First-principles data

compound, symmetry, theory, remark, energy of mixing from ScCo2Zn and ScCo2Mg in the Cmcm structure [meV/atom]
Sc2Co4MgZn, Amm2, optB88-vdW, doubtful: it includes the strain energy of another functional's geometry, 9.303